{"compound": "Ga-Zn-O in the amorphous phase (Ga:Zn at. ratio 1:5)", "system": "Zn atom (bonded to 4 O; 3.35 Å from the defect) at interstitial H (charge -1; as H on metal; nearest metals Zn at 1.7 Å, Ga at 1.8 Å, Zn at 2.2 Å, Zn at 3.0 Å and Zn at 3.1 Å)", "method": "LAK on r2SCAN geometries", "remark": "such values missed their lab check; a learned potential made the glass; usually not the lowest form at this charge", "quadrupole coupling C_Q of ⁶⁷Zn [MHz]": 12.5}